First-principles data

Bi4Sb2SeTe8 (space group P3m1), neutral Bi antisite on the Sb site (site 2 of 2), 45-atom supercell, elemental reference states by HSE06+D3(BJ) (remark: doubtful: it includes the strain energy of another functional's geometry) → defect formation energy -0.44 eV
Mg2AlBiO6 (space group R3), neutral O vacancy (site 2 of 2), 40-atom cell, from the pure elements by r²SCAN → defect formation energy 1.96 eV
MgTiCu4 (space group F-43m), neutral vacant Cu site, 24-atom supercell, elemental reference states by rev-vdW-DF2 (remark: doubtful: it includes the strain energy of another functional's geometry) → defect formation energy 1.21 eV
ordered W0.25Mo0.75Se1.5Te0.5 (space group Imm2), neutral W antisite on the Te site, 24-atom supercell, elemental reference states by MS0 (remark: doubtful: it includes the strain energy of another functional's geometry) → defect formation energy 5.14 eV
ordered Ba0.5Sr0.5AgSb (space group P-3m1), neutral vacant Sb site, 24-atom supercell, elemental reference states by r²SCAN → defect formation energy 3.42 eV
MgY2Pd3Al4 (space group P-4m2), neutral Y antisite on the Mg site, 40-atom supercell, elemental reference states by GGA-PBEsol → defect formation energy 0.22 eV
Nb2RhAl3 (space group P63/mmc), neutral vacant Nb site, 36-atom supercell, elemental reference states by r²SCAN+SOC → defect formation energy 3.57 eV
Y8SbTe4Se3 (space group R-3m), neutral Y vacancy (next to 3 Se and 3 Te), 32-atom cell, from the pure elements by HSE (remark: doubtful: it includes the strain energy of another functional's geometry) → defect formation energy 0.85 eV
ordered Sn0.0625Ge0.5625Si0.375 (space group R3m), neutral vacant Ge site (site 7 of 9), 48-atom supercell, elemental reference states by MACE-MPA-0 (machine-learned potential) → defect formation energy 2.01 eV
Ta7Nb9 (space group Pm-3m), neutral Ta vacancy (site 1 of 3), 32-atom cell, Nb-rich by r²SCAN-L (remark: doubtful: it includes the strain energy of another functional's geometry) → defect formation energy 2.36 eV
ordered In1.5Al1.5NAs2 (space group P3m1), neutral vacant In site (next to 3 N), 36-atom supercell, elemental reference states by GGA-PBEsol → defect formation energy 3.82 eV
BaSr (space group P63/mmc), neutral N interstitial, 36-atom cell, Ba-rich by r²SCAN → defect formation energy -1.52 eV
Sc3Cu6Ga5 (space group C2/m), neutral Ga antisite on the Sc site (17-fold site), 28-atom supercell, elemental reference states by HSE (remark: doubtful: it includes the strain energy of another functional's geometry) → defect formation energy 2.41 eV
Hf4Bi2AsP (space group P-3m1), neutral Hf interstitial, 32-atom cell, from the pure elements by LAK (remark: doubtful: it includes the strain energy of another functional's geometry) → defect formation energy 4.79 eV
SnSi6CGe6 (space group P1), neutral vacant Ge site (site 6 of 6), 28-atom supercell, elemental reference states by r²SCAN → defect formation energy 1.62 eV
MnRh3Ga2 (space group P-3m1), neutral vacant Ga site, 36-atom supercell, elemental reference states by HSE (remark: doubtful: it includes the strain energy of another functional's geometry) → defect formation energy 3.91 eV